compound & space group & method & result \\
\hline
Rh5Al & Cmmm & r2SCAN & permittivity at 633 nm (ε1) -20; permittivity at 633 nm (ε2) 33 \\
V3WMn2 & #123 & r2SCAN & resistivity times mean free path along worst axis 108 ×10⁻¹⁶ Ω m² \\